DFT results

At the N12 level, an Ag-on-Zn substitution (site 2 of 3) in Zn4PdPt3Ca2 (#21) (1/12 substitution) (remark: doubtful: it includes the strain energy of another functional's geometry) shows a substitutional energy of 0.82 eV.

At the r2SCAN level, the (110) surface of WCrFeAl (F-43m) (4.1 Å film) shows a specific surface energy of 2.22 J/m^2.